DFT results

Task: estimate the r²SCAN molecular dynamics result for the recoil ejection of SiHO from the surface of Si0.5Ge0.5(100)-(2×1), with one H on each dimer atom, then modified (added O: 1.6 per nm²) (kick along the outward normal to the group SiHO as a whole with ligands that it shared with its neighbours, which has 2 Si-Ge and 1 O-Si bonds to the surface and whose Si lies 1.36 Å below the highest atom, 1.22 nm² cell at 0 K, one trajectory after a recoil of 10.34 eV).
Answer: SiHO displacement along the outward normal at t = 93.61 fs 3.50 angstrom and SiHO displacement along the outward normal at t = 115.81 fs 4.01 angstrom